{"formula": "TiMo2", "sg": "Cmmm", "xc": "DFT (r2SCAN)", "volumetric mass density [g/cc]": 8.49, "formation energy with respect to competing phases [meV atom⁻¹]": 76, "cohesive energy Ec [eV per atom]": 5.39, "DOS(EF) [per eV per atom]": 1.07}
{"formula": "Hf2Os4SnSi", "sg": "P4/mmm", "xc": "DFT (r2SCAN)", "volumetric mass density [g/cc]": 16.63, "cohesive energy Ec [eV per atom]": 7.04}